Calculated properties

compound & space group & case & method & remark & result \\
\hline
4H-carborundum & P6$_{3}$mc & antisite Si on the C sublattice neighboring antisite Si on the C sublattice, 4H polytype, charge 0, Cs symmetry, local vibrational mode: the 4th highest of 5, in a phonon gap & r²SCAN & - & angle of the mode eigenvector to the crystallographic c axis at the defect's silicon atom 28 degrees \\
wurtzite GaN & P63mc & Al on Ga's site next to interstitial N, charge +1, Cs symmetry, local vibrational mode: the 5th highest of 6, in a phonon gap & r²SCAN & - & angle of the mode eigenvector to the crystallographic c axis at the defect's aluminum atom 89 degrees \\
wurtzite aluminium nitride & P6$_{3}$mc & N interstitial neighboring a B substitutional on Al, charge +3, Cs symmetry, local vibrational mode: the 4th highest of 5 & r²SCAN & the structure may be metastable in r2SCAN & angle of the mode eigenvector to the crystallographic c axis at the defect's boron atom 59 degrees \\